Simulation summary

orthorhombic GaS (space group Pnnm), (001) surface plane, 10.9 Å thick | LDA | calculated band gap: 1.2 eV; vs observed: bulk GaS (P63/mmc): band gap 2.5 eV
tetragonal LuCu2Si2 (space group I4/mmm), (100) surface plane, 3.9 Å thick | r²SCAN+SOC | calculated band gap: 0.0 eV; vs observed: bulk LuCu2Si2 (I4/mmm): band gap 0 eV (a metal, no gap)
tetragonal Cs2NiPdC4N4Br2 (space group I4/mmm) | HSE06 | calculated band gap: 2.9 eV
cubic HfRuFeGa (space group F-43m), (110) surface plane, 8.6 Å thick | HSE06 | calculated band gap: 0.0 eV
monoclinic Y4N2Br3Cl3 (space group Cm) | r2SCAN | calculated band gap: 2.3 eV
orthorhombic NiCuAl (space group Cmcm), (001) surface plane, 7.6 Å thick | HSE06 | calculated band gap: 0.0 eV
CaMg2S3 (space group Immm), (010) surface, 5.4 Å film | LDA | calculated band gap: 3.0 eV
tetragonal Mn2ZrGe2 (space group I4/mmm), (100) surface plane, 3.8 Å thick | HSE06 | calculated band gap: 0.0 eV
orthorhombic LaIr2Al3 (space group Cmcm), (110) surface plane, 18.5 Å thick | r²SCAN+D3(BJ)-ATM | calculated band gap: 0.0 eV
tetragonal NiNbO4 (space group I41md), (110) surface plane, 9.3 Å thick | HSE06 | calculated band gap: 1.3 eV
tetragonal V3Mo2Ru (space group P4/mmm), (110) surface plane, 4.3 Å thick | PBEsol | calculated band gap: 0.0 eV
TiNbMo5 (space group Fmm2), (010) surface, 11.2 Å film | r²SCAN+SOC | calculated band gap: 0.0 eV
ZrPdIn2 (space group Cmcm) | optB88-vdW | calculated band gap: 0.0 eV
rhombohedral In2AuCoSb2 (space group R-3m) | r2SCAN | calculated band gap: 0.0 eV
orthorhombic Pd3Au3Cu2 (space group Immm) | HSE06 | calculated band gap: 0.0 eV
Ga2AsSb (space group I-42d), (110) surface, 8.4 Å film | HSE06 | calculated band gap: 1.4 eV; vs observed: bulk GaAs0.5Sb0.5 (alloy, F-43m): band gap 0.81 eV